Calculated properties

* Sr2AsI (space group R-3m): mBJ calculated Eg (direct) 2.286 eV
* C12O12Ru4S4 (space group I-43m), at 1.5 GPa: TASK calculated Eg (direct) 3.268 eV
* WSTe (space group P63mc): r²SCAN+rVV10 calculated Eg (direct) 1.605 eV
* In4Ga2Se5S (space group P3m1), at 8 GPa: r²SCAN+D3(BJ) calculated Eg (direct) 1.203 eV
* SbCl5 (space group P2_1/c), at 4 GPa: HISS calculated Eg (direct) 3.521 eV, reciprocal of the direction-averaged inverse hole effective mass 2.147 mₑ
* Ga2TeSe, 2D slab: rSCAN calculated Eg (direct) 1.705 eV
* TiS2, sheet, on the lattice of HfS2: HSE06 calculated Eg (direct) 1.441 eV
* HfSn3SSe7 (space group P3m1): r²SCANh calculated Eg (direct) 1.781 eV
* ZnAl2O4 spinel (space group Fd-3m), +1.2% biaxial strain in the (111) plane: r²SCANh calculated Eg (direct) 5.440 eV
* HgMg4S5 (space group I-4), +4.5% uniaxial strain along [110]: HSE12 calculated Eg (direct) 3.639 eV
* Rb2HgSnSe4 (space group I-42m), on the lattice of K2HgSnSe4: HSE06 calculated Eg (direct) 2.494 eV, reciprocal of the direction-averaged inverse hole effective mass 0.713 mₑ
* KO (space group Cmce), -1.5% uniaxial deformation along [100]: mBJ (remark: doubtful: the pseudopotential, basis or grid may have caused an error) calculated Eg (direct) 5.871 eV
* Ge6SSe2Te3 (space group C2/m): HSE06@PBE calculated Eg (direct) 0.546 eV
* Sr2BiSbO6 (space group R-3): B3PW91 calculated Eg (direct) 4.482 eV, median photon energy of the optical transitions 9.040 eV
* CsGeSb (space group P6_3mc): HSE06 calculated Eg (direct) 0.536 eV
* Si2H2Cl4 (space group P2_1/c), at 2 GPa: MVS calculated Eg (direct) 5.354 eV
* GeF4 (space group C2/c), biaxial ε∥ = +1%, (010) plane: GAM calculated Eg (direct) 5.938 eV
* monoclinic Ag2CO3: sX-LDA calculated Eg (direct) 2.744 eV
* Li2ZnBr2I2 (space group P1): HSE06 calculated Eg (direct) 4.547 eV, reciprocal of the direction-averaged inverse hole effective mass 1.235 mₑ, Hill-averaged shear modulus GH 6.24 GPa, Young's modulus E in the Hill approximation 15.97 GPa, Voigt-Reuss-Hill Poisson ratio ν_VRH 0.281, longitudinal wave velocity of the polycrystalline aggregate 2.363 km/s
* Ga2SeS (space group R3m): LDA calculated Eg (direct) 1.082 eV
* C4H4As8 (space group P2_1/c), at 16 GPa: HSE06 (remark: doubtful: the k-points may have missed a band edge, or a crossing of bands) calculated Eg (direct) 0.362 eV
* MoW3Te8 (space group Imm2), +2% biaxial strain in the (010) plane: r²SCAN+rVV10 calculated Eg (direct) 0.856 eV
* CuCd2GaS4 (space group I-42m): LDA calculated Eg (direct) 0.427 eV
* AlGeTaO6 (space group P4_2nm), +3% uniaxial deformation along [001]: r²SCAN0 calculated Eg (direct) 4.676 eV